Computed values

saddle point for gas-phase formation of Ru(SiClF2)Cl(CO)3 from RuCl2(CO)3 and SiF2 by insertion, 2-step reaction in the singlet state, step 2 / ωB97X-V / magnitude of the imaginary wavenumber: 47 cm⁻¹ / sum of Hirshfeld charges on the atoms of the first reactant: 0.03 e
monoclinic HfO2 (P21/c), In on Hf's site next to Nb on Hf's site, charge -1, spin 1/2, about C1 symmetry, nucleus: Hf with 7 O at 2.05 to 2.25 Å, 3.4 Å from the atom with the most spin / r2SCAN on HSE06 geometries / Voronoi atomic spin population ρ: 0.009 electrons
amorphous HfO2/amorphous In3GaZn2O8 heterostructure, Zn atom (bonded to 4 O at 1.90 to 2.12 Å; 4.0 Å from the defect's centre; 2.1 Å into the amorphous In3GaZn2O8 from the interface) at an O vacancy with added 2 H (charge +4; 0.7 Å into the amorphous HfO2 from the interface) in a stack / r2SCAN ΔSCF on HSE06 geometries (remark: atoms' shifts narrowly missed their lab check; one small model of the interface; includes a wider rearrangement of the stack; the passivant doesn't stay bonded at the defect) / Zn 2p BE shift vs. the same atom without the defect: 0.80 eV
amorphous Ga-Zn mixed oxide with a molar Ga-to-Zn ratio of 1:1, O atom (bonded to 4 Zn; 3.30 Å from the defect) at interstitial H (charge -1; as H on metal; nearest metals Ga at 1.6 Å, Ga at 2.5 Å, Zn at 2.7 Å, Ga at 2.8 Å and Zn at 3.0 Å) / DFT-r2SCAN (remark: such values missed their lab check; a learned potential made the glass; usually not the lowest form at this charge; includes a lasting rearrangement of the glass) / ¹⁷O NMR quadrupolar coupling parameter C_Q: 1.66 MHz / asymmetry parameter η of the electric field gradient tensor: 0.86
gaseous Rh(chd), name: (1,3-cyclohexadiene)rhodium / binary-encounter-Bethe (BEB) theory on G0W0 levels//ωB97X-D3(BJ) (remark: not checked against measurements) / ⟨σ_ion v⟩ for Maxwellian electrons at kT_e = 2 eV: 2.6e-15 m³/s / ⟨σ_ion v⟩ for Maxwellian electrons at kT_e = 3 eV: 1.3e-14 m³/s / ⟨σ_ion v⟩ for Maxwellian electrons at kT_e = 5 eV: 5.5e-14 m³/s / ⟨σ_ion v⟩ for Maxwellian electrons at kT_e = 10 eV: 2.2e-13 m³/s
Nb(110) clean surface, reaction SiH4 → SiH3* + H* (dissociative adsorption), cell cross-section 1.23 nm² parallel to the surface / r2SCAN+rVV10 (remark: not checked against measurements) / ΔE_rxn from the separated reactants to the product: -2.78 eV / reaction energy for the lowest-energy site found, from separated reactants to product: -3.01 eV
Rh (elemental rhodium) (Fm-3m), randomly distributed Pt_Rh substitutional defects, defect-to-lattice-site ratio 25.0:100 / DFT-PBEsol / typical Pt–Pt NN distance: 2.71 Å / typical nearest-neighbor distance from Pt to Rh: 2.68 Å / typical Rh–Rh NN distance: 2.66 Å
In-Ga-Zn oxide (amorphous, 2:3:1 metal atomic ratio), O atom (neighbours Ga at 1.88 Å (which has 4 O), Ga at 1.88 Å (4 O), Ga at 1.89 Å (5 O)), melt-quench model no. 3, without defects, 1 eV smearing, energy calibration from the experimental ZnO peak position / LAK with a full core hole on r2SCAN geometries (remark: such values missed their lab check; a learned potential made the glass) / rising-edge energy at 0.25 Mb in the O K-edge absorption spectrum: 532.72 eV / center of gravity of the O K-edge absorption from 528 to 548 eV: 538.82 eV / O K-edge XANES peak energy (peak 1 of 3): 535.1 eV / position of the 2nd of 3 oxygen K-edge absorption peaks: 537.0 eV / energy of the 3rd of 3 peaks in the O K-edge XAS spectrum: 543.8 eV
amorphous organosilica (SiCOH) with a quarter of its siloxane linkages replaced by Si-CH2-Si (represented by Si32C16O48H32), reaction Si-C + HBr → Si-Br + H-C of one molecule with one Si-C bond, saddle-point configuration for a single 1.87 Å bond chosen for a low saddle-point energy, nearest neighbours 2 O and 2 C for the attacked Si, 2 H and 2 Si for the leaving C, angles to the bond at the latter 109°, 110° and 111° / r2SCAN+rVV10 (remark: the glass is a bond-switching model; the highest of 2 saddles) / attacked-Si Bader charge: 2.94 e / AIM charge on the departing carbon atom: -0.71 e / q_Bader(Br of the molecule): -0.76 e / Bader charge on the transferred H atom: -0.08 e
wurtzite GaN (P63mc), Be on Ga's site next to Be on Ga's site, in its lowest form at each charge / DFT-HSE06 (remark: not checked against measurements) / ΔE_form at ε_vol = -1.5% (hydrostatic), q = -1, EF at VBM: -201 meV / ΔE_form at ε_vol = +1.5% (hydrostatic), q = -1, EF at VBM: 184 meV / strain-induced shift in formation energy under -2% in-plane biaxial strain on (001), q = -1, EF = E_VBM: -613 meV / strain-induced shift in formation energy under +2% in-plane biaxial strain on (001), q = -1, EF = E_VBM: 394 meV / change in defect formation energy at -1% strain under uniaxial stress along [100] for charge state -1, most favorable orientation, Fermi level at the VBM: -139 meV / change in defect formation energy at +1% strain under uniaxial stress along [100] for charge state -1, most favorable orientation, Fermi level at the VBM: 58 meV
clean Mo(110) surface, one impact of a neutral 50 eV Ar atom, incidence along the surface normal, lateral distance 1.56 Å to one Mo at the top and 1.68 Å to another Mo at the top, slab temperature 0 K, at peak projectile force / r2SCAN+rVV10 on r2SCAN geometries (remark: not checked against measurements; one trajectory, not a mean) / potential energy relative to the slab at rest and the projectile at infinity: 28.99 eV
low quartz (silicon(IV) oxide), interstitial Li atom neighboring C on the Si site (Li(i)–C(Si)), charge 0, spin 1/2, about C1 symmetry, nucleus: Li with 4 O at 1.70 to 2.26 Å, part of the defect, 2.87 Å from the atom with the most spin / DFT-HSE06 / ⁷Li A-tensor eigenvalue with the smallest absolute value: 5.91 MHz / ⁷Li principal hyperfine coupling constant of intermediate magnitude: 6.27 MHz / largest-magnitude principal value of the ⁷Li hyperfine tensor: 9.32 MHz
rhombohedral lanthanum aluminium oxide, migration of the F(O)–V(O) pair, path: the lowest for long-range travel, charge +3 / DFT-r2SCAN (remark: rough, as the host's stress is far from linear; the pair may not be bound; a rival form or path lies close; an unconfirmed saddle; not checked against measurements) / migration energy Em at ΔV/V0 = -1.5% (hydrostatic): 0.810 eV / migration energy Em at ΔV/V0 = +1.5% (hydrostatic): 0.626 eV / activation energy for migration under +2% biaxial strain in the (001) plane: 0.547 eV / migration energy at -1% strain under uniaxial stress along [100], most favorable orientation: 0.715 eV / migration energy at +1% strain under uniaxial stress along [100], most favorable orientation: 0.691 eV
HfZrO4 (Pc), Sc on Hf's site next to interstitial H, polar orthorhombic phase, Hf and Zr in alternate (001) planes, charge -1, spin 1/2, about C1 symmetry, nucleus: Zr with 7 O at 2.05 to 2.25 Å, 3.54 Å from the atom with the most spin / r2SCAN on HSE06 geometries (remark: hardly checked against measurements for such a metal; this charge is never the stable one; much of the isotropic part may be the PAW potential's error; the isotropic part is numerically unsure by about 3 MHz; the orbital term is left out, and may be large; the isotropic part lacks core polarization; in a test radical the isotropic part was over 25% off the all-electron value) / ⁹¹Zr isotropic hyperfine coupling constant: -11.1 MHz
surface reaction of adsorbed NH3 with adsorbed O, giving adsorbed NH2 and OH, on the mixed Sc/Si-terminated (010) face of ScSi with axes ordered c < a < b / RPBE//rev-vdW-DF2 (remark: not checked against measurements) / ΔE of reaction with adsorbates at infinite separation: -0.54 eV
PtSSe(S-Pt-Se)/PtS2 on sliding AbC AbC → AbC BcA, PtSSe on top and its atoms listed from the bottom, stacking written from the bottom layer up, anion sites capitalized, lattice mismatch fully accommodated by strain / DFT (LDA) (remark: not checked against measurements) / maximum interlayer shear stress for sliding out of AbC AbC stacking: 2805 MPa